{"compound": "WMoSTe₃", "space_group": "P3m1", "system": "Sb_Te (site 1 of 3), 8.33% Sb doping", "method": "DFT-HSE06", "remark": "doubtful", "cell spin magnetic moment [μ_B]": 0.000, "max. atomic spin moment ms [μ_B]": 0.000}
{"compound": "Cd₆SSe₅", "space_group": "Cm", "system": "Vac_Cd⁰ (site 2 of 6), supercell size: 24 atoms", "method": "PBEsol+D3(BJ)", "remark": "doubtful: the moment doesn't fit the electron count, so bands are partly filled on this k-mesh", "cell spin magnetic moment [μ_B]": 1.458, "max. atomic spin moment ms [μ_B]": 0.319}
{"compound": "InAlN2", "space_group": "P3m1", "system": "neutral Al vacancy, 36-atom cell", "method": "DFT-r2SCAN", "cell spin magnetic moment [μ_B]": 3, "max. atomic spin moment ms [μ_B]": 0.504}
{"compound": "In3Ga4AlN8", "space_group": "Pm", "system": "C substituting for N (site 4 of 8), 12.5% C", "method": "DFT-PBE", "remark": "doubtful", "cell spin magnetic moment [μ_B]": 0.268, "max. atomic spin moment ms [μ_B]": 0.108}
{"compound": "otavite (CdCO₃)", "system": "B_C, 12.5% B doping", "method": "DFT-r2SCAN", "remark": "doubtful", "cell spin magnetic moment [μ_B]": 1}
{"compound": "WMoS₄", "space_group": "R3m", "system": "Vac_W⁰, supercell size: 24 atoms", "method": "DFT-HSE06", "cell spin magnetic moment [μ_B]": 0.000, "max. atomic spin moment ms [μ_B]": 0.001}
{"compound": "NaSnSb", "space_group": "P6₃mc", "system": "Se_Sb, sublattice concentration 1/8", "method": "DFT-PBEsol", "remark": "doubtful", "cell spin magnetic moment [μ_B]": 0.102, "max. atomic spin moment ms [μ_B]": 0.009}
{"compound": "Mg₂CdZnO₄", "space_group": "Pmm2", "system": "Vac_Zn⁰, supercell size: 32 atoms", "method": "BLYP", "remark": "doubtful: the moment doesn't fit the electron count, so bands are partly filled on this k-mesh", "cell spin magnetic moment [μ_B]": 0.940, "max. atomic spin moment ms [μ_B]": 0.133}
{"compound": "Y₄InAlN₆", "space_group": "P3m1", "system": "C_N (site 3 of 6), 16.7% C doping", "method": "DFT-r2SCAN", "cell spin magnetic moment [μ_B]": 1, "max. atomic spin moment ms [μ_B]": 0.436}
{"compound": "Ge₂N₂O", "space_group": "Cmc2₁", "system": "H_O, 25% H doping", "method": "DFT-PBE", "cell spin magnetic moment [μ_B]": 0.938, "max. atomic spin moment ms [μ_B]": 0.109}
{"compound": "Sc₃InN₄", "space_group": "C2/m", "system": "C_N (site 1 of 5), 6.25% C doping", "method": "DFT-PBEsol", "remark": "doubtful", "cell spin magnetic moment [μ_B]": 0.366, "max. atomic spin moment ms [μ_B]": 0.083}
{"compound": "β-Ge₃N₄", "system": "Vac_Ge⁰, supercell size: 28 atoms", "method": "DFT (LDA)", "remark": "doubtful: the moment doesn't fit the electron count, so bands are partly filled on this k-mesh", "cell spin magnetic moment [μ_B]": 3.618, "max. atomic spin moment ms [μ_B]": 0.682}
{"compound": "CdZnSSe", "space_group": "Pmm2", "system": "Ag_Cd, sublattice concentration 1/8", "method": "DFT-PBE", "remark": "doubtful: the moment doesn't fit the electron count, so bands are partly filled on this k-mesh", "cell spin magnetic moment [μ_B]": 0.629, "max. atomic spin moment ms [μ_B]": 0.087}
{"compound": "wurtzite ZnSe", "space_group": "P6₃mc", "system": "Fe_Zn, 5.56% Fe-doped, under +2% (0001) epitaxial strain", "method": "DFT-PBE", "cell spin magnetic moment [μ_B]": 4, "max. atomic spin moment ms [μ_B]": 3.286}
{"compound": "high-temperature tetragonal NbPO₅", "system": "Hf_Nb, sublattice concentration 1/4", "method": "DFT-PBE", "cell spin magnetic moment [μ_B]": 0.926, "max. atomic spin moment ms [μ_B]": 0.376}
{"compound": "ZrSiC2", "space_group": "P3m1", "system": "P substituting for C (site 6 of 6), 1 in 18", "method": "DFT-PBE", "remark": "doubtful: the moment doesn't fit the electron count, so bands are partly filled on this k-mesh", "cell spin magnetic moment [μ_B]": 0.780, "max. atomic spin moment ms [μ_B]": 0.177}
{"compound": "In₂AlP₂Sb", "space_group": "P3m1", "system": "Ru_In (site 3 of 4), sublattice concentration 1/12", "method": "DFT-PBE", "remark": "doubtful: the moment doesn't fit the electron count, so bands are partly filled on this k-mesh", "cell spin magnetic moment [μ_B]": 0.627, "max. atomic spin moment ms [μ_B]": 0.281}
{"compound": "beta-K₂CO₃", "system": "B_C, 8.33% B doping", "method": "DFT (LDA)", "cell spin magnetic moment [μ_B]": 0.997, "max. atomic spin moment ms [μ_B]": 0.334}
{"compound": "2H-AlN", "system": "Vac_N⁰, supercell size: 48 atoms", "method": "DFT-PBE", "cell spin magnetic moment [μ_B]": 1, "max. atomic spin moment ms [μ_B]": 0.294}
{"compound": "AsSbS₃", "space_group": "C2/m", "system": "Vac_Sb⁰, supercell size: 30 atoms", "method": "r2SCAN+D3(BJ)", "remark": "doubtful: the moment doesn't fit the electron count, so bands are partly filled on this k-mesh", "cell spin magnetic moment [μ_B]": 0.740, "max. atomic spin moment ms [μ_B]": 0.067}
{"compound": "NiO", "space_group": "R3̄m", "system": "Au_Ni, sublattice concentration 1/14", "method": "LAK", "cell spin magnetic moment [μ_B]": 1, "max. atomic spin moment ms [μ_B]": 1.589}
{"compound": "CaCo₂P₂", "space_group": "I4/mmm", "system": "Vac_Ca⁰, supercell size: 25 atoms", "method": "DFT-PBE", "remark": "doubtful", "cell spin magnetic moment [μ_B]": 5.329}
{"compound": "InAl₂PAs₂", "space_group": "Imm2", "system": "Al_As⁰ (next to 4 Al), supercell size: 30 atoms", "method": "DFT-PBE", "cell spin magnetic moment [μ_B]": 1.939, "max. atomic spin moment ms [μ_B]": 0.137}
{"compound": "In₂Al₃Sb₅", "space_group": "Cm", "system": "Sbᵢ⁰, supercell size: 30 atoms", "method": "DFT-PBE", "remark": "doubtful", "cell spin magnetic moment [μ_B]": 0.107, "max. atomic spin moment ms [μ_B]": 0.013}
{"compound": "zinc-blende ZnS", "space_group": "F-43m", "system": "Cu substituting for Zn, 25% Cu", "method": "DFT-PBEsol", "remark": "doubtful", "cell spin magnetic moment [μ_B]": 0.312, "max. atomic spin moment ms [μ_B]": 0.111}
{"compound": "MgS", "space_group": "P3m1", "system": "Vac_Mg⁰ (site 3 of 8), supercell size: 64 atoms", "method": "optB86b-vdW", "cell spin magnetic moment [μ_B]": 2, "max. atomic spin moment ms [μ_B]": 0.349}
{"compound": "NbVO5", "space_group": "Cc", "system": "N substituting for O (site 3 of 5), 10% N", "method": "DFT-PBEsol", "cell spin magnetic moment [μ_B]": 1, "max. atomic spin moment ms [μ_B]": 0.508}
{"compound": "Mg₃Ti₂O₇", "space_group": "Cmc2₁", "system": "vanadium on the Ti site, 12.5% V doping", "method": "DFT-r2SCAN", "cell spin magnetic moment [μ_B]": 1, "max. atomic spin moment ms [μ_B]": 0.949}
{"compound": "Na₃Sc₃Ag₆As₄P₂", "space_group": "P321", "system": "Vac_P⁰, supercell size: 36 atoms", "method": "DFT-PBE", "remark": "doubtful: the moment doesn't fit the electron count, so bands are partly filled on this k-mesh", "cell spin magnetic moment [μ_B]": 0.778, "max. atomic spin moment ms [μ_B]": 0.110}
{"compound": "Ga₂Al₂GeO₈", "space_group": "Cm", "system": "Vac_Al⁰ (4-fold site), supercell size: 26 atoms", "method": "revPBE", "cell spin magnetic moment [μ_B]": 3, "max. atomic spin moment ms [μ_B]": 0.629}
{"compound": "TaAsO5", "space_group": "P4/nmm", "system": "neutral O vacancy (next to 2 Ta), 28-atom cell", "method": "DFT-PBEsol", "cell spin magnetic moment [μ_B]": 1.998, "max. atomic spin moment ms [μ_B]": 0.612}
{"compound": "Mo2S3Se", "space_group": "P-3m1", "system": "Sb substituting for Se, 1 in 6", "method": "PBE+D3(BJ)", "remark": "doubtful", "cell spin magnetic moment [μ_B]": 0.500, "max. atomic spin moment ms [μ_B]": 0.072}